Simulation summary

compound, symmetry, system, functional, remark, total spin moment ms of the cell [μB], largest local magnetic moment (spin contribution) [μB]
BiSbS3, -, "neutral Sb-on-S antisite (next to 1 Bi and 2 Sb) in a sheet, 20-atom cell", DFT (PBE), -, 0.975, 0.106
Cd2GeSiO6, R3, "neutral Cd-on-Ge antisite defect, 40-atom cell", r²SCAN+rVV10, -, 2, 0.224
15R-ZnS, -, "Bi substituting for S (site 4 of 5), 1 in 20", PBEsol+U, "doubtful: the moment doesn't fit the electron count, so bands are partly filled on this k-mesh", 0.559, 0.236
AlBN2, P3m1, "C substituting for N (next to 1 Al and 3 B), under -1% of biaxial strain in the (0001) plane, 5.56% C", DFT (PBEsol), doubtful, 0.099, 0.026
B1 MgS, -, "As substituting for S, 1 in 27", MS2, -, 1, 0.285
CaCeZr2O7, Imma, "Sb substituting for Zr (site 2 of 2), 1 in 8", DFT (PBE), -, 1, 0.258
ordered SrS0.25Se0.75, R-3m, "P substituting for S, 1 in 4", DFT (PBEsol), -, 1, 0.239
ordered Sn0.5Si2.5N4, Pm, "neutral N vacancy (site 4 of 8), 28-atom cell", DFT (PBEsol), doubtful, 0.498, 0.061
GaBSb2, P-4m2, "neutral B self-interstitial, 32-atom cell", BLYP, -, 0.928, 0.233
ordered MoS0.25Se1.75, P3m1, "neutral Se-on-Mo antisite defect (site 4 of 4), 36-atom cell", LAK, doubtful, 0.354, 0.175
HfZrSi2O8, I-4m2, "neutral Si vacancy (site 2 of 2), 36-atom cell", DFT (PBEsol), -, 4, 0.697
SrFe2P4O14, P-1, "neutral Fe-on-P antisite defect (site 2 of 2), 42-atom cell", r2SCAN meta-GGA, not the ground state, 23, 3.990